Simulation summary

amorphous In-Ga-Zn oxide (In:Ga:Zn = 5:1:3), Zn atom (bonded to 4 O; 2.48 Å from the defect) at an O vacancy holding two H (charge +2; as one H on metal and a hydroxyl; the missing O was bonded to 2 In, 1 Ga and 1 Zn; nearest metals In at 2.2 Å, Zn at 2.2 Å, In at 2.3 Å, Ga at 2.3 Å and In at 3.4 Å) by HSE06 on r2SCAN geometries (remark: such values missed their lab check; a learned potential made the glass; the sign means little, as η is near 1) -> ⁶⁷Zn quadrupolar coupling constant C_Q 28.6 MHz
hydroxylated α-cristobalite SiO$_{2}$(101) (single silanols, 4.9 OH/nm²), C atom (in C10H16, which has no bond to the surface; bonded to 3 H and C; one of 5 alike) of reacted Sr(C5Me5)2 (split into C10H15Sr (on O) and C10H16 (with H from the slab, with no bond to the surface)), surface coverage 0.61 nm⁻² by PBEsol ΔSCF on r2SCAN+rVV10 geometries (remark: its lab check passed, but had no case like this; other products may be lower) -> C 1s binding energy (referenced to the vacuum level of the adsorbate-free surface, calibrated to one measured line) 290.26 eV
clean monoclinic HfO$_{2}$($\bar{1}$11) surface, N atom (bonded to 2 C and Hf, and to Hf of the surface; N-C 1.46 to 1.48 Å, N-Hf 2.34 Å, N-surface Hf 2.38 Å) of intact adsorbed HfCp(NMe2)3, surface coverage 0.76 nm⁻² by r2SCAN ΔSCF on r2SCAN+rVV10 geometries (remark: not checked against measurements) -> core-level shift of N 1s, referenced to N bonded to 2 C and Hf in isolated HfCp(NMe2)3, mean of 3 such atoms 0.39 eV, initial state contribution to the N 1s XPS shift relative to N bonded to 2 C and Hf in HfCp(NMe2)3 vapour, mean of 3 such atoms 1.47 eV, final-state component of the N 1s XPS shift relative to N with 2 C and Hf neighbors in gaseous cyclopentadienyltris(dimethylamido)hafnium, a mean over 3 such atoms -1.08 eV
θ-Al$_{2}$O$_{3}$, hydrogen in an interstitial position complexed with a fluorine-on-oxygen substitution (H$_{i}$–F$_{O}$), charge +1, spin 1/2, on the O site with 3 Al at a mean 1.83 Å, about C1 symmetry, nucleus: H with 1 O at 1.44 Å, part of the defect and with the most spin by HSE06 hybrid DFT (remark: this charge is never the stable one) -> smallest-magnitude principal value of the ¹H hyperfine tensor 769 MHz, ¹H hyperfine parameter A$_{2}$ (principal values ordered by magnitude) 781 MHz, strongest principal component of the ¹H hyperfine interaction 810 MHz